Simulation summary

According to r²SCAN+rVV10, TiN(001) on SiO2(001) (α-cristobalite structure) has a film–substrate separation of 1.89 Å.
According to r²SCAN+rVV10, Co(0001) on MgO(001) (rock salt structure) has a film–substrate separation of 2.52 Å.
According to r²SCAN with HSE06 band edges, YRh5 on a Ge(111) substrate (remark: this method failed its lab check) has a Schottky barrier height for electrons of 0.63 eV and a Schottky barrier height for holes of 0.03 eV.
According to r²SCAN+rVV10 with HSE06 band edges, P-31m CaSb2O6(10-11) with a P21/m Zn3Mo2O9(001) overlayer has a VBO (film − the substrate) of 0.98 eV and a CBO (film − the substrate) of 0.58 eV.
According to r²SCAN+rVV10 with HSE06 band edges, R-3m RbErS2(10-14) on R3m BaTiO3(11-20) (remark: 4f levels left out) has a VBO (film − the substrate) of 2.20 eV and a CBO (film − the substrate) of 1.69 eV.
At the r²SCAN with HSE06 band edges level, Zr5Si3 on ZnSe(110) (remark: this method failed a lab check: a barrier's change between two contacts on one III–V crystal; this method failed a lab check: a barrier's change between two nitrides or other such compounds on Si or Ge) shows a Schottky barrier height for electrons of 0.25 eV and a Schottky barrier height for holes of 2.04 eV.
According to r²SCAN+rVV10, Pd(111) on LiTaO3(10−10) (lithium niobate structure) has a film–substrate separation of 1.91 Å.
At the r²SCAN+rVV10 with HSE06 band edges level, Fm-3m NdS(100)/R-3c NaNO3(10-14) (remark: this method failed a lab check: a barrier's change between two metals on one substrate; 4f levels left out) shows a Schottky barrier height for electrons of 0.52 eV and a Schottky barrier height for holes of 4.61 eV.
At the r²SCAN+rVV10 level, a P63/mmc Hf(0001)/P-421c Pd4S(100) junction shows a work per unit area to separate the interface into two free surfaces of 5.12 J/m^2, a d_min (film–substrate) of 2.57 Å and a work function of the film minus that of the substrate of -0.25 eV.
At the r²SCAN+rVV10 with HSE06 band edges level, F-43m ZnS(110) with a P63/mmc Li3As(0001) overlayer shows a VBO (film − the substrate) of 1.81 eV and a CBO (film − the substrate) of -0.52 eV.
At the r²SCAN with HSE06 band edges level, Co2B on a diamond(100) substrate (remark: this method failed its lab check) shows a Schottky barrier height for electrons of 4.39 eV and a Schottky barrier height for holes of 0.91 eV.
According to r²SCAN+rVV10 with HSE06 band edges, P63/mmc MoSe2(0001) on P212121 KAs(010) has a VBO (film − the substrate) of -0.95 eV and a CBO (film − the substrate) of -0.90 eV.
At the r²SCAN with HSE06 band edges level, ScAg4 on a 4H-SiC(000-1) substrate (remark: this method failed its lab check) shows a Schottky barrier height for electrons of 1.57 eV and a Schottky barrier height for holes of 1.56 eV.
At the dielectric-dependent PBE0 level, 4H-SiC covered by a-Ta0.9Ga0.1O2.4 (remark: a learned potential made the glass) shows a calculated Eg of the dielectric of 5.656 eV.
At the r²SCAN+rVV10 level, I41/amd YSi2(001) on P63/mmc CuScO2(11-20) shows a d_min (film–substrate) of 1.81 Å and a dipole-induced potential shift at the interface of 1.96 eV.
At the r²SCAN+rVV10 level, Cmcm Pd3S(110) on Pnma PrScO3(100) (remark: this method failed a lab check: work of separation) shows a work per unit area to separate the interface into two free surfaces of 1.35 J/m^2.
At the r²SCAN+rVV10 level, a Fm-3m Co(110)/P3121 GeO2(10-11) junction shows a d_min (film–substrate) of 1.97 Å and a dipole-induced potential shift at the interface of -0.38 eV.
At the r²SCAN+rVV10 with HSE06 band edges level, Pnma CaTiO3(100) on I-42m NiSi3P4(102) shows a VBO (film − the substrate) of -3.64 eV and a CBO (film − the substrate) of -0.63 eV.
At the r²SCAN+rVV10 level, Fd-3m Si(110) on Pm-3m Sr3BiN(110) shows a work per unit area to separate the interface into two free surfaces of 1.37 J/m^2, a d_min (film–substrate) of 2.64 Å and a dipole-induced potential shift at the interface of 3.38 eV.
According to r²SCAN+rVV10, PbBi2Te4 on ZrSeS has an Eb of 13.40 meV/Å², an interfacial distance of 3.462 Å and an interface dipole (ID) of -0.122 eV.
At the r²SCAN+rVV10 level, a P-4m2 Ga2AsP(112) [zincblende (110)]/Ia-3 Dy2O3(110) junction shows a work per unit area to separate the interface into two free surfaces of 1.46 J/m^2, a d_min (film–substrate) of 1.92 Å and a dipole-induced potential shift at the interface of 2.84 eV.
According to r²SCAN+rVV10, Bi(0001) on a Hf-terminated HfB2(0001) substrate has a reversible work per unit area to separate the interface into two free surfaces of 1.68 J/m^2 and a film–substrate separation of 2.53 Å.
At the r²SCAN+rVV10 with HSE06 band edges level, Fm-3m NaBr(110) with an Imma Zn2SnO4(010) [spinel (110)] overlayer shows a VBO (film − the substrate) of 0.18 eV and a CBO (film − the substrate) of -2.34 eV.
At the r²SCAN+rVV10 level, P4/mmm TiAl(101) on P63mc AlN(11-20) (remark: this method failed a lab check: work of separation) shows a work per unit area to separate the interface into two free surfaces of 2.28 J/m^2.